DFT results

crystal, symmetry, case, functional, remark, result
Co diffusion along the coincidence interface of Ru(0001) with β-Si3N4(0001), -, "surface cell ratio 25:3, misorientation 30°, ε1 = 2.6% and ε2 = 2.6% in Si3N4", r2SCAN, this method missed its lab check; an idealized interface, "Q ∥ [2-1-10] (incl. any defect formation) 2.94 eV; Q ∥ [01-10] (incl. any defect formation) 2.94 eV; minimum activation energy over directions, referenced to bulk diffusion -1.86 eV; activation enthalpy of s·δ·D_gb relative to volume diffusion, lowest-energy direction -2.55 eV"
extra O atom at an interstitial site near the amorphous HfO2/amorphous In2O3 interface, -, "a-HfO2 side, 3.4 Å from interface 2, nearest neighbors 3 Hf and 1 O (q = 0), 3 Hf (q = -2)", r2SCAN, one site in one model; its depth differs with its charge; the same calculation in HSE06 missed its lab check, U_eff (q = -1) -0.41 eV
"Co(CO)3(NO)(ads) on TiN(111) with NH termination, one NH on every next nitrogen lattice site", -, 1.08 intact molecules per nm², r2SCAN+rVV10, an idealized termination, "E_def,surf 0.01 eV; adsorbate strain energy (distortion/interaction analysis) 0.03 eV; ΔE_int of the deformed adsorbate and slab -0.58 eV; adsorption energy contribution from nonlocal vdW correlation -0.34 eV"
GaN, "P63mc, no. 186", "Na interstitial at the (a+c)-type threading dislocation of mixed character, 1/3⟨11-23⟩ dislocation on (1-100), line parallel to [0001], energetically preferred core among those found, defect–defect distance along the line 10.4 Å", r2SCAN, -, "shortest interatomic distance to Na at the core in charge state +1 2.16 Å; Löwdin atomic charge of Na at the dislocation core (defect charge state +1) 0.84 e; separation between the most favourable binding site and the centre of the dislocation core in charge state +1 2.4 Å; Voronoi excess volume, before segregation, of its most favourable core site at charge +1 8.1 %"
InGaZnO4 with an amorphous structure, -, "Ga atom (bonded to 4 O; 3.54 Å from the defect) at an O vacancy with one H 2.1 Å away (charge -1; as H on metal; the missing O was bonded to 1 Ga and 2 Zn; the metals nearest to the vacant site are Zn at 1.4 Å, Ga at 1.6 Å, Zn at 2.8 Å, Zn at 3.4 Å and Zn at 3.6 Å)", r2SCAN, "such values missed their lab check; a learned potential made the glass; metals trap two of the electrons, and in HSE06 such forms are almost never as stable as charge +1", ⁷¹Ga quadrupole coupling constant (C_Q) 20.1 MHz; η_Q 0.65
cleavage of the Sn–O bond by aqueous HF2⁻ in the Sn(OH)3-OSn(OH)3 cluster model of SnO2, -, "4 additional explicit water molecules, 1 M etchant, pathway in which the metal first binds the incoming group", ωB97M-V/SMD//B3LYP-D4, "this method missed its lab check; includes the metal's uptake of water; the metal may hold too few waters; forms with a further bridge, which can be much lower, were left out", "ΔG_RC relative to isolated reactants (T = 25 °C) -95.1 kJ mol⁻¹; relative Gibbs energy of TS1 (Sn-F bond forming and H transfer, 25 °C, separated reactants taken as zero) -75.0 kJ mol⁻¹; ΔG(INT1) at 25 °C relative to separated reactants (scissile bond intact, incoming non-water ligand coordinated to the metal) -134.1 kJ mol⁻¹; free energy of the second transition state (Sn–F bond formation and hydrogen transfer) with respect to the isolated reactants at 25 °C -96.2 kJ mol⁻¹; G(INT2) − G(separated reactants) at 25 °C (bond intact, new non-aqua ligand on the metal) -154.9 kJ mol⁻¹; Gibbs free energy of TS3 (Sn-O bond cleavage) relative to the separated reactants at 25 °C -102.7 kJ mol⁻¹"
amorphous SiO2 with 4.1 OH per nm², -, "band of the Si-O stretch of OH bonded to Si (mixed with the motion of the slab's own bonds; the lower in wavenumber of 2 such; 4 modes per cell) at the reacting site before the step O-H* + Hf(NEtMe)4 → O-Hf(NEtMe)3* + HNEtMe, 1.5 nm² cell", r2SCAN+rVV10, "one small patch, and a learned potential made the glass", average length of the stretching bonds 1.621 Å; longitudinal Cartesian force constant between the bonded atoms 27.8 eV/Å²; portion of the band attributable to the stated motion 73 %
a 5-atom Sb cluster on Pt(111), -, "lowest form found, unreacted with the surface", RPBE, "the same calculation in r2SCAN+rVV10 missed its lab check; a larger cell may hold a lower, longer shape", binding energy per atom relative to isolated adatoms (positive = bound) -0.47 eV; average energy per atom needed to remove all atoms of the cluster from the surface to vacuum as free atoms 3.72 eV
"fcc-Ir bicrystal with interstitial O at the asymmetric Σ27 (1 -4 1)/(-11 -4 5) interface, 35.4° misorientation", -, "site ranked 88 of 123 by stability with a machine-learned interatomic potential (1 = most stable), 1.06 solute atoms/nm²", r2SCAN, -, d_min(O-Ir) 1.96 Å; oxygen solute charge by Bader partitioning -0.95 e; O solute Voronoi volume 11.0 Å^3
one excess Fe atom in hydrogenated a-SiCN at 39 at.% H, -, "charge state 0, ground-state site in each structural model, averaged over models", r2SCAN, the glass is a bond-switching model, Bader charge of Fe 1.08 e; net spin moment 4 Bohr magnetons
unsupported ultrathin film of rutile-phase TiO2 (P42/mnm) consisting of 6 cation planes parallel to (110), -, "2×1 surface cell, unpassivated surfaces, 1 Ta_Ti and 1 N_O co-doping per 38 Å² supercell, dopants in the next-to-outermost cation layer", r2SCAN+rVV10, not checked against measurements, "mean change on doping in the bond vectors of cation layer 1, counted from the face near the dopants 0.02 Å; mean change on doping in the bond vectors of cation layer 2, counted from the face near the dopants 0.07 Å; mean change on doping in the bond vectors of cation layer 3, counted from the face near the dopants 0.03 Å; mean change on doping in the bond vectors of cation layer 4, counted from the face near the dopants 0.01 Å; mean change on doping in the bond vectors of cation layer 5, counted from the face near the dopants 0.01 Å; mean change on doping in the bond vectors of cation layer 6, counted from the face near the dopants 0.00 Å"
GaP, "F-43m, no. 216", "substitutional S on the P site at the P-core 30° Shockley partial, Burgers vector 1/6⟨112⟩, line along ⟨110⟩, glide plane (111), core structure: glide set, with its core atoms paired along the line, one defect per 15.4 Å of line", r2SCAN, -, shortest interatomic distance from S in the bulk crystal (charge state +1) 2.45 Å; Löwdin atomic charge on S in the bulk (q = +1) -0.10 e
polar orthorhombic (Pca21) ZrO2 with N on 1.56% of the anion sites and H on 1.56% of the anion sites, -, "cell and ions relaxed to zero stress, Zr32O62NH cell, single-domain state, 1 along the long axis, 3 along P measured from the fluorite phase", r2SCAN, not checked against measurements, e33 -1.27 C/m²; e31 -1.80 C/m²; e32 -1.82 C/m²; e15 -0.29 C/m²; e24 0.69 C/m²
ferroelectric orthorhombic HfO2, -, "lanthanum–hydrogen complex (La_{Hf}–H_{i}), charge -1, spin 1/2, about C1 symmetry, nucleus: O with 4 Hf at 2.10 to 2.29 Å and 1 H at 2.22 Å, 2.22 Å from the atom with the most spin", PBEsol on HSE06 geometries, this charge is never the stable one; the electron may be partly the host's own, ¹⁷O A_iso -28.0 MHz; uniaxial hyperfine constant b of the oxygen-17 nucleus (A∥ = a + 2b) -7.90 MHz; nuclear quadrupole coupling constant of ¹⁷O -1.35 MHz; local spin population from Voronoi analysis 0.051 electrons
ZnO, "P63mc, no. 186", "B4 structure, biaxial tension with ε_xx = ε_yy and σ_zz = 0, z ⊥ (11-20)", RPBE, -, average biaxial true stress at 11% equibiaxial strain 17.1 GPa; average biaxial true stress at 11.4% equibiaxial strain 17.3 GPa; average biaxial true stress at 12% equibiaxial strain 17.0 GPa; average biaxial true stress at 14% equibiaxial strain 13.1 GPa
"a-Si2N2O terminated by NH2 (1.7 nm⁻²), OH (3.4 nm⁻²) and NH (3.4 nm⁻²)", -, "Hf atom (bonded to 4 O, and to O of the surface) of intact adsorbed Hf(OMe)4, at a coverage of 0.85/nm²", PBEsol ΔSCF on r2SCAN+rVV10 geometries, "its lab check passed, but had no case like this; one small patch, and a learned potential made the glass; the surface is metastable, as it has a lower form; its calibration, in a metal, may not carry over; less sure for a transition metal in a compound", "Hf 4f7/2 core ionization energy (relative to the vacuum level of the surface with no adsorbate, calibrated using one experimental peak) 20.90 eV"